Computed values

When an O atom (neighbours Ga at 1.82 Å (which has 4 O), Zn at 1.86 Å (4 O), Zn at 1.99 Å (3 O); 2.78 Å from the defect) at interstitial H (charge -1; as H on metal; nearest metals Zn at 1.7 Å, Zn at 1.7 Å, Ga at 3.3 Å, Zn at 3.5 Å and In at 3.7 Å) in a-InGaZnO4 at a low density of 5.53 g/cm³ is calculated with LAK on r2SCAN geometries (remark: such values missed their lab check; a learned potential made the glass; usually not the lowest form at this charge), the ¹⁷O C_Q is 4.24 MHz and the EFG tensor asymmetry is 0.07.